DFT results

GW (G0W0 from r2SCAN) predicts that tetragonal MgCd3Te4 [I-42m] has a computed electronic band gap of 2.36 eV.
HSE06 predicts that trigonal CuCoIrO6 [P31c] has a computed electronic band gap of 1.26 eV.
HSE06 gives monoclinic strontium cobalt tungstate [C2/m] a computed electronic band gap of 3.19 eV.
HSE06 gives tetragonal La2Pd4InSb3 [P-4m2] a computed electronic band gap of 0.00 eV.
HSE06 gives orthorhombic Rb2PtSeS [Imm2] a computed electronic band gap of 2.23 eV.
HSE06 gives NaCdSbS3 [C2/c] a computed electronic band gap of 2.38 eV.
HSE06 predicts that monoclinic K4Mn2O7 [C2/m] has a computed electronic band gap of 3.07 eV.
HSE06 predicts that orthorhombic BiMnSe2Br [Pnma] has a computed electronic band gap of 2.24 eV.